{"compound": "Nb2O5(100)/GeS(100) heterointerface", "method": "r2SCAN+rVV10 with HSE06 band edges", "valence band offset ΔE_v (positive if lower in GeS) [eV]": -3.75, "conduction band offset ΔE_c (positive if lower in GeS) [eV]": -1.33}
{"compound": "P6422 TaSi2(10-10) on Pm-3m Ca3SnO(110), fit 2", "method": "r2SCAN+rVV10", "remark": "this method failed a lab check: work of separation", "work of separation W_sep [J m⁻²]": 1.64}
{"compound": "P-3m1 Nd2O2S(01-11) on P-4m2 AlGaAs2(100) [zincblende (110)]", "method": "r2SCAN+rVV10", "work of separation W_sep [J m⁻²]": 0.945, "shortest interatomic distance across the interface [Å]": 1.77, "interface dipole barrier [eV]": -0.815}
{"compound": "C2/m NbAs2(20-1) on P63/mmc MoS2(0001), fit 2", "method": "r2SCAN+rVV10", "shortest interatomic distance across the interface [Å]": 3.02, "interface dipole barrier [eV]": -0.0623}
{"compound": "TlI(010)/Ge2As2Te5(0001) heterointerface", "method": "r2SCAN+rVV10 with HSE06 band edges", "valence band offset ΔE_v (positive if lower in Ge2As2Te5) [eV]": -0.750, "conduction band offset ΔE_c (positive if lower in Ge2As2Te5) [eV]": 1.05}
{"compound": "P63/mmc Mg(0001) on Pm-3m FeNi3(111)", "method": "r2SCAN+rVV10", "work of separation W_sep [J m⁻²]": 2.74, "shortest interatomic distance across the interface [Å]": 2.47, "work function difference (Mg minus FeNi3) [eV]": -1.25}
{"compound": "NbGe2(10-11)/polar orthorhombic ZrO2(100) interface", "method": "r2SCAN+rVV10 with HSE06 band edges", "remark": "this method failed a lab check: a barrier's change between two metals on one substrate", "φ_Bn [eV]": 1.82, "φ_Bp [eV]": 3.68}
{"compound": "NiSb2(010)/Al2Ge2O7(11-1) interface", "method": "r2SCAN+rVV10 with HSE06 band edges", "remark": "this method failed a lab check: a barrier's change between two metals on one substrate", "φ_Bn [eV]": 1.46, "φ_Bp [eV]": 4.20}
{"compound": "RbLaO2(0001)/Si(100) heterointerface, lattice match 3", "method": "r2SCAN+rVV10 with HSE06 band edges", "valence band offset ΔE_v (positive if lower in Si) [eV]": -0.445, "conduction band offset ΔE_c (positive if lower in Si) [eV]": 3.18}
{"compound": "ML arsenene in contact with Hf(0001)", "method": "r2SCAN+rVV10", "remark": "the sheet didn't stay whole", "unrelaxed interfacial cleavage energy [J m⁻²]": 3.41, "vertical separation d_z at the interface [Å]": 2.25, "contact work function [eV]": 4.61, "E_vac(with sheet) − E_vac(without sheet) [eV]": -0.0633}
{"compound": "Zn2V2O7(110)/MoSe2(0001) heterointerface", "method": "r2SCAN+rVV10 with HSE06 band edges", "valence band offset ΔE_v (positive if lower in MoSe2) [eV]": -2.98, "conduction band offset ΔE_c (positive if lower in MoSe2) [eV]": -0.926}
{"compound": "TiO2(110) [P42/mnm]/NaHoS2(0001) heterointerface", "method": "r2SCAN+rVV10 with HSE06 band edges", "remark": "4f levels left out", "valence band offset ΔE_v (positive if lower in NaHoS2) [eV]": -2.67, "conduction band offset ΔE_c (positive if lower in NaHoS2) [eV]": -2.41}
{"compound": "PtCoO2(0001)/CaS(100) stack", "method": "r2SCAN+rVV10", "shortest interatomic distance across the interface [Å]": 2.39, "interface dipole barrier [eV]": 2.65}
{"compound": "I41/amd Mg2NF(001) on P63/mmc MoSe2(0001)", "method": "r2SCAN+rVV10", "work of separation W_sep [J m⁻²]": 0.486, "shortest interatomic distance across the interface [Å]": 2.82, "interface dipole barrier [eV]": -0.398}
{"compound": "I-42d AgGaSe2(110) on Pnma GeS(100)", "method": "r2SCAN+rVV10", "work of separation W_sep [J m⁻²]": 0.291, "shortest interatomic distance across the interface [Å]": 2.68, "interface dipole barrier [eV]": 0.377}
{"compound": "monoclinic Mg3WO6", "space_group": "P21/c", "method": "r2SCAN+rVV10", "W_ad on Ag(111) (r²SCAN+rVV10) [J m⁻²]": 0.66, "interfacial energy γ with the silver (111) surface calculated using r2SCAN+rVV10 [J m⁻²]": 1.91, "r2SCAN+rVV10 wetting ratio with Ag(111)": 0.28}
{"compound": "2D heterostructure MoTeSe/HfNCl", "method": "r2SCAN+rVV10", "binding energy E_b [meV/Å^2]": 14.5, "interfacial distance [Å]": 3.46, "interfacial dipole step ΔV [eV]": 0.106}
{"compound": "YZn(110)/rhombohedral InSe(0001) stack", "method": "r2SCAN+rVV10", "remark": "this method failed a lab check: work of separation", "work of separation W_sep [J m⁻²]": 1.62}
{"compound": "In0.25Al0.1875Ga0.5625As/Al0.25Ga0.75As on GaAs(001)", "method": "HSE06+SOC", "conduction band offset ΔE_c (positive if lower in In0.25Al0.1875Ga0.5625As) [eV]": 0.217, "valence band offset ΔE_v (positive if lower in Al0.25Ga0.75As) [eV]": 0.142, "calculated band gap E_g of In0.25Al0.1875Ga0.5625As [eV]": 1.26, "calculated band gap E_g of Al0.25Ga0.75As [eV]": 1.62}
{"compound": "junction between β-Al0.25In0.25Ga1.5O3 and β-Al0.75In0.5Ga0.75O3 (substrate: β-Al0.75In0.5Ga0.75O3(001))", "method": "a dielectric-dependent hybrid+SOC", "remark": "this method failed a lab check: barrier for holes", "valence band offset ΔE_v (positive if lower in β-Al0.75In0.5Ga0.75O3) [eV]": -0.00907}
{"compound": "In(101)/Fe(110) stack, lattice match 2", "method": "r2SCAN+rVV10", "work of separation W_sep [J m⁻²]": 2.52, "shortest interatomic distance across the interface [Å]": 2.59, "work function difference (In minus Fe) [eV]": -0.995}
{"compound": "cubic GaN(100)/PbTe(100) heterointerface", "method": "r2SCAN+rVV10 with HSE06 band edges", "valence band offset ΔE_v (positive if lower in PbTe) [eV]": -1.92, "conduction band offset ΔE_c (positive if lower in PbTe) [eV]": 0.699}
{"compound": "R-3 TiNb3O6(10-11) on P21/c Ba2TiO4(10-1)", "method": "r2SCAN+rVV10", "work of separation W_sep [J m⁻²]": 1.74, "shortest interatomic distance across the interface [Å]": 1.83, "interface dipole barrier [eV]": 1.23}
{"compound": "SnO2(101)/BaSb2O6(11-20) stack", "method": "r2SCAN+rVV10", "work of separation W_sep [J m⁻²]": 1.38, "shortest interatomic distance across the interface [Å]": 2.04, "interface dipole barrier [eV]": 1.30}